Calculated properties

RhThSbP [No. 129]
functional: PBEsol
formation energy from the elements: -0.97 eV atom⁻¹

PbZnTeO6 [P312]
functional: r²SCAN+rVV10
formation energy from the elements: -1.22 eV atom⁻¹

NbNiB [Cmcm]
functional: r2SCAN
formation energy from the elements: -0.59 eV atom⁻¹

PtTeS [No. 159]
functional: r²SCAN+D4
formation energy from the elements: -0.34 eV atom⁻¹

YBi2MnO8 [C2/m]
functional: r2SCAN
formation energy from the elements: -1.86 eV atom⁻¹

TiBH [No. 166]
functional: PBEsol
formation energy from the elements: -0.85 eV atom⁻¹

RhTcNb₂As₂ [No. 26]
functional: r2SCAN
formation energy from the elements: -0.57 eV atom⁻¹

IrPd2Zn3 [Cmmm]
functional: BEEF-vdW
formation energy from the elements: -0.45 eV atom⁻¹

AlTlSi₃P₄ [No. 8]
functional: r²SCAN+rVV10
formation energy from the elements: -0.23 eV atom⁻¹

Ca₅HO₄ [No. 87]
functional: r²SCAN+rVV10
formation energy from the elements: -2.59 eV atom⁻¹

CoW₂B₂ [No. 71]
functional: r2SCAN
formation energy from the elements: -0.42 eV atom⁻¹

CuAl2-type dimolybdenum boride
functional: PBE
formation energy from the elements: -0.32 eV atom⁻¹
experiment: formation enthalpy = -25.5 kcal/mol (298 K)